Calculated properties

CsCaLaCl6 [P312]; HSE06+BSE (remark: doubtful); binding energy E_bind of the lowest momentum-direct exciton 2.319 eV; energy of the first bright exciton 4.770 eV; refractive index at λ = 589 nm from the Bethe–Salpeter equation 1.696
Ca2PN3 [Cmc2_1, #36]; PET-MAD-S 1.6+D3(BJ) (machine-learned potential) (remark: without LO-TO splitting); maximum zone-center phonon frequency (no LO-TO splitting) 992 cm⁻¹
SrCaPt2Cd [Imm2]; rev-vdW-DF2 (remark: doubtful: it includes the strain energy of another functional's geometry); heat of formation -0.78 eV per atom
zirconium(IV) sulfide [C2/m, #12]; r2SCAN; static dielectric constant 37.8 [lab value: ZrS2 (CdI2 type, P-3m1): static permittivity 34.5 (in the basal plane, 298 K, infrared reflectance)]
Ga2AlIn2Sb5 [R3m]; LDA; volume per atom 30.3 Å³ per atom
Sr3Ag2Mg2P4 [P-3m1, #164], (10-10) in-plane biaxial strain of +2%; r2SCAN; volume per atom 24.0 Å³ per atom
Cr5W [C2/m, #12]; PBEsol; theoretical density 10.25 g cm⁻³; mean nearest-neighbour distance 2.459 angstrom; unit cell dimension a 9.098 angstrom; unit-cell parameter b 2.887 angstrom; lattice constant c 5.770 angstrom; lattice parameter β (conventional cell) 108.3 degrees
Ba3La4O9 [R-3, #148]; MACE-MPA-0 (machine-learned potential) (remark: without LO-TO splitting); maximum zone-center phonon frequency (no LO-TO splitting) 603 cm⁻¹
GdMnCo4 [F-43m, #216]; LDA+U+SOC (remark: not the ground state); magnetic moment 2.63 Bohr magnetons per atom
ordered SnSe0.5Te0.5 [Pmmn, #59], in the unit cell of Pb2SeTe; TASK; calculated band gap 0.00 eV
stannite copper cadmium germanium sulfide; LDA (remark: doubtful: it includes the strain energy of another functional's geometry); heat of formation -0.53 eV per atom
La2Mn2O3S2 [I4/mmm]; HSE06; magnetic moment 0.00 Bohr magnetons per atom
CoAl4 [R-3m]; PET-OMat-S (machine-learned potential); volume per atom 14.7 Å³ per atom
Ni4Se3O [I-42m, #121]; PBEsol (remark: doubtful: it relaxed to a cell whose proportions differ from the given one's by over 8%); volume per atom 15.0 Å³ per atom
MoGeO2 [R-3m, #166]; r2SCAN; unit cell dimension a 2.802 angstrom; lattice constant c 20.77 angstrom; theoretical density 7.077 g cm⁻³; mean nearest-neighbour distance 2.107 angstrom; shortest O–neighbor distance in the first coordination shell 2.103 angstrom; maximum distance from O to its first-shell neighbors 2.118 angstrom
MgHgBeS3 [Imm2, #44], (001) in-plane biaxial strain of -1.5%; HSEsol+SOC; volume per atom 19.7 Å³ per atom